DFT results

We ran HSE06+D3(BJ) on V_O near the interface of amorphous Al2O3 deposited on monolayer WSe2 (4.3 Å deep in the a-Al2O3 layer measured from interface 2, bonded to 3 Al) (remark: one site in one model; this method missed its lab check) and found that its Fermi contact coupling of 27Al at the atom carrying the most spin, charge state +1 is 628.6 MHz.
We ran r2SCAN+rVV10 on wurtzite ZnO with 8.33% Na and 8.33% Al on the cation sublattice (0 GPa, one Zn40Na4Al4O48 quasirandom supercell, spatially uniform +P to −P switching through P6_3/mmc) and found that its mean anion displacement relative to the cations is 1.235 Å and its path-averaged dynamical charge of the anion is -2.01 e.
When an intact Si–O bond near the interface of amorphous SiO2 on a β-Ga2O3(-201) substrate (1.7 Å into the amorphous SiO2 from interface 1, total charge 0, reaction: Si-O + H2 → Si-H + H-O) is calculated with RPBE (remark: one path at one site in one model; the bonds that change differ from those named; an end point may not be fully relaxed; not checked against measurements), the energy of the reaction-path end point relative to the neutral site and H2 at infinite separation is 0.72 eV.
We ran r2SCAN on r2SCAN+rVV10 geometries on an N atom (in NH; bonded to H, and to 3 Rh of the surface) of the adsorbed product of the step NH2* → NH* + H* (earlier: NH2 is adsorbed alone) on pristine rhodium (111) substrate (coverage = 1.01/nm2) (remark: the product may have lower forms) and found that its initial-state Bader charge of N (no core hole) is -0.96 e, its final-state Bader charge of N, including the core-hole charge is -1.08 e and its Bader electrons gained by the adsorbate upon core-hole creation (overestimates the charge transfer) is 0.94.